1. TaNbO5 (Cm), +2.25% shear strain between [100] and [010]: DFT-PBE energy relative to the unstrained cell 0.530 meV/atom, shear stress 0.523 GPa
2. Ti3GeO8 (Cm), (100) biaxial strain, ε_∥ = +3%, ε_⊥ = 0: PET-OMat-S+D3(BJ) (machine-learned potential) energy relative to the unstrained cell 26.77 meV/atom, mean in-plane stress, positive in tension 11.52 GPa
3. V5B2Si (I4/mcm), +3% [110] uniaxial strain: WC density of states within about 0.4 eV of the Fermi level 0.499 states/eV per atom
4. lanthanum lutetium oxide (P3m1): WC formation energy -3.7 eV per atom